According to hybrid DFT (HSE06), HfRb$_2$IBr$_5$ (space group I4mm) has a computed bandgap of 3.70 eV. At the DFT (r2SCAN) level, KSbTeO$_6$ (space group P312) shows a K 3p orbital occupancy per atom of 6.0, a band center ε_3p − E$_{VBM}$ of occupied K states of -9.90 eV, a Sb 5s orbital occupancy per atom of 0.7, a band center ε_5s − E$_{VBM}$ of occupied Sb states of -7.41 eV, a Sb 5p orbital occupancy per atom of 1.1 and a band center ε_5p − E$_{VBM}$ of occupied Sb states of -3.92 eV. According to DFT (r2SCAN), GaPtSi (space group P4/nmm) has a Fermi-level DOS projected onto Pt 5d orbitals (per eV per Pt atom) of 0.16, a Fermi-level DOS projected onto Ga 4s orbitals (per eV per Ga atom) of 0.072, a Fermi-level DOS projected onto Ga 4p orbitals (per eV per Ga atom) of 0.31 and a Fermi-level DOS projected onto Si 3p orbitals (per eV per Si atom) of 0.28. At the r²SCAN+rVV10 shifted to the HSE06 gap level, TeSe$_2$ (space group C2/m) shows a long-wavelength refractive index of 3.53, an electronic dielectric constant of 12.4, a n(589 nm) of 4.63, a Δn(λ → ∞) of 1.373, a birefringence value (Δn) at λ = 589 nm of 2.358 and an optical absorption edge at 1 μm⁻¹ (direct transitions only) of 1.59 eV.